Crystal  Space group  System  Functional  Remark  Result
ordered Mg0.375Zn0.625O  #42  gold dopant on a magnesium site (site 2 of 2), substituted fraction x = 1/6  PBEsol+SOC  -  total magnetic moment per cell 0.910 μB; largest local magnetic moment (spin contribution) 0.395 μB; largest absolute orbital contribution to an atom's magnetic moment 0.199 μB
monoclinic HfO2  -  indium dopant on a hafnium site, substituted fraction x = 1/8  DFT-PBEsol  doubtful  total magnetic moment per cell 0.301 μB; largest local magnetic moment (spin contribution) 0.050 μB
RaCuB2O5  C2  Al substituting for Cu, 20% Al  DD-r2SCANH  -  total magnetic moment per cell 3 μB; largest local magnetic moment (spin contribution) 0.797 μB
stannite-type CoCu2GeS4  -  gallium dopant on a germanium site, substituted fraction x = 1/4  BEEF-vdW  not the ground state; doubtful: the moment doesn't fit the electron count, so bands are partly filled on this k-mesh  total magnetic moment per cell 11.9 μB; largest local magnetic moment (spin contribution) 2.156 μB